Calculated properties

| formula | space group | system | functional | remark | result |
|---|---|---|---|---|---|
| LaAuSi | P-6m2 | (11-20) surface, 10.8 Å film | r2SCAN+D3(BJ) | - | work function 3.68 eV |
| KAg2VO4 | I-42m | - | r2SCAN+D3(BJ)-ATM | - | volume 15.0 Å³ per atom |
| Hg3 Mg1 Se2 Te2 | Pmm2, No. 25 | substitutional P on the Se site (PSe) (next to 4 Hg), 1/8 substitution | hybrid DFT (HSE06) | - | theoretical widest gap near the Fermi level 0.419 eV; theoretical gap between filled and empty levels 0.000 eV |
| Al1 Co2 Zr2 | Immm, No. 71 | - | DFT-PBEsol | - | lowest optical phonon at the zone centre (negative if imaginary) 131.8 cm⁻¹ |
| As1 Co1 Ti1 (0 1 0) | Pnma, No. 62 | 5.5 Å thick film | DFT (r2SCAN) | - | mean distance to the nearest neighbour 2.360 Å; distance between the film's outermost nuclei 4.081 Å; shortest distance between two atoms 2.212 Å |
| Ga4 S1 Se3 | Pmn2₁, No. 31 | neutral Ga-site vacancy (VGa) (site 1 of 4), 32-atom supercell | r2SCAN+D3(BJ) | doubtful | net spin moment of the cell 0.214 μB; largest spin moment on one atom 0.022 μB |
| BaHfF6 | Cmme | - | vdW-DF-cx | doubtful: it relaxed to a cell whose proportions differ from the given one's by over 8% | volume 14.4 Å³ per atom |
| Ag2CuZn3 | Cmmm | (010) surface, 6.3 Å film | hybrid DFT (HSE06) | doubtful: it includes the strain energy of another functional's geometry | surface energy 1.08 J/m² |
| La2OSe2 | Cmc21 | (110) surface, 8.0 Å film | optPBE-vdW | - | theoretical band gap 1.95 eV |
| In2 S2 Se1 | - | substitutional Sb on the Se site (SbSe) in a sheet, 25% Sb doping | LAK | doubtful: the moment doesn't fit the electron count, so bands are partly filled on this k-mesh | theoretical gap between filled and empty levels 0.000 eV |
| Ba2 Bi1 Nb1 O6 | C2/m, No. 12 | - | DFT-PBEsol | - | volume 15.5 Å³ per atom |
| Nb1 Rh1 | Pmma, No. 51 | - | mBEEF | - | density of states within about 0.4 eV of the Fermi level 0.929 states/eV per atom |
| WN2 | Fd-3m | - | TPSSh | - | theoretical widest gap near the Fermi level 1.245 eV; theoretical gap between filled and empty levels 1.245 eV |
| dinickel boride | I4/mcm, No. 140 | - | v2-sregTM | - | density of states within about 0.4 eV of the Fermi level 0.649 states/eV per atom |
| Fe8 Ga1 Sc3 | Cm, No. 8 | substitutional Os on the Fe site (OsFe) (site 1 of 4), 1/24 substitution | PET-OMat-S (machine-learned potential) | - | substitution energy 0.04 eV |
| Sc4 Se1 Te4 | C2/m, No. 12 | - | DFT-PBEsol | - | elastic Debye temperature 287.5 K |
| Cu2 Hg1 S1 Se3 Si1 (0 1 0) | Cm, No. 8 | 12.0 Å thick film | hybrid DFT (HSE06) | - | mean distance to the nearest neighbour 2.288 Å; distance between the film's outermost nuclei 12.11 Å; shortest distance between two atoms 2.150 Å |
| Mo2 Pt5 Rh2 (1 0 0) | C2/m, No. 12 | 16.5 Å thick film | vdW-DF2 | - | work function 5.42 eV |
| TiNb5Co6 | Immm | - | WC | - | density of states within about 0.4 eV of the Fermi level 0.954 states/eV per atom |
| Nb6Cr7 | R-3m | (10-11) surface, 8.3 Å film | DFT-PBEsol | - | density of states within about 0.2 eV of the Fermi level 1.239 states/eV per atom |
| Ir1 Sr2 Zn1 | R3m, No. 160 | neutral interstitial Sr (Srᵢ), relative to the pure elements, supercell of 28 atoms | MACE-MPA-0 (machine-learned potential) | - | formation energy 1.51 eV |
| B1 P2 Ru3 Sc3 (101̄0) | P6̄2m, No. 189 | 5.6 Å thick film | DFT-PBEsol | - | surface energy 2.28 J/m² |
| Au6 Hf2 Ru1 (0 0 1) | C2/m, No. 12 | 6.2 Å thick film | DFT (r2SCAN) | - | theoretical band gap 0.00 eV |
| Ag7 Al1 | P1̄, No. 2 | neutral H interstitial defect (Hᵢ), Ag-rich case, periodic cell with 24 atoms | hybrid DFT (HSE06) | doubtful: it includes the strain energy of another functional's geometry | formation energy 0.82 eV |
| C1 Hf2 N3 Nb2 | P4/mmm, No. 123 | neutral Nb on the Hf site (NbHf) (next to 2 C and 4 N), 32-atom supercell | PBEsol+DMFT | - | largest lasting moment of a d shell in the paramagnet 0.082 μB; largest instantaneous moment of a d shell 1.628 μB |
| Ba1 Mg2 S3 | Immm, No. 71 | - | HSEsol | - | theoretical smallest direct gap 3.212 eV |
| Br1 Cs2 F2 I3 | I4mm, No. 107 | - | DFT (LDA) | - | hole mass (harmonic mean over directions) 1.254 m_e; energy of mixing from CsI2F and CsBr2F in the P4/mmm structure -12.36 meV/atom |
| Co9 Se8 | I4/mmm, No. 139 | neutral Se-site vacancy (VSe) (5-fold site), Co-rich case, periodic cell with 34 atoms | SCAN+rVV10 | doubtful: it includes the strain energy of another functional's geometry | formation energy 1.76 eV |
| In3 Mn1 Pt12 | P4/mmm, No. 123 | neutral In-site vacancy (VIn) (site 1 of 2), relative to the pure elements, supercell of 32 atoms | DFT (r2SCAN) | doubtful: it includes the strain energy of another functional's geometry | formation energy 2.57 eV |
| Cd6 S2 Se1 Te3 | Cm, No. 8 | - | sX-LDA | - | theoretical widest gap near the Fermi level 0.923 eV; theoretical gap between filled and empty levels 0.923 eV |
| Ga2 S1 Se1 Te1 (0 1 0) | Cm, No. 8 | 9.7 Å thick film | SevenNet-0+D3(BJ) (machine-learned potential) | - | surface energy 0.44 J/m² |
| CoPS | Pmn21 | (110) surface, 13.3 Å film | DFT-PBEsol | - | work function 4.98 eV |